crystal & space group & case & functional & result & experiment \\
\hline
MgRhCu2 & P4/mmm & - & HSE06 & electronic density of states near the Fermi level (within about 0.4 eV) 0.326 states/eV per atom & - \\
3R-WS2 & R3m & +2.4% uniaxial strain along [1-100] & LDA & calculated direct gap E$_g$,dir 1.719 eV & unstrained WS2 (3R, R3m): smallest direct gap = 2.06 eV (77 K, A exciton transition energy, exciton binding not added) \\